Computed values

At the r2SCAN meta-GGA level, BaTaSbO₆ (P3̄1c, No. 163) shows a low-frequency dielectric constant of 12.5.
According to r2SCAN and r2SCAN+rVV10, CH₅B₉Br₅Cs (P4/nmm, No. 129) has a low-frequency dielectric constant of 4.0.
At the r2SCAN meta-GGA level, LiHF₂ (R3̄m, No. 166) shows a low-frequency dielectric constant of 10.9.
At the r2SCAN meta-GGA level, Er₂CdS₄ (Fd3̄m, No. 227) shows a low-frequency dielectric constant of 13.1.
At the r2SCAN meta-GGA level, CaAg₅SbO₆ (P3̄1c, No. 163) shows a low-frequency dielectric constant of 11.2.
At the r2SCAN and r2SCAN+rVV10 level, ZrW₂O₈ (P3̄m1, No. 164) shows a low-frequency dielectric constant of 10.3.
According to r2SCAN and r2SCAN+rVV10, La₄SeS₅ (Immm, No. 71) has a low-frequency dielectric constant of 17.8.
According to r2SCAN+U and HSE06, AgMgCrF₆ (P3̄1c, No. 163) has a low-frequency dielectric constant of 5.2.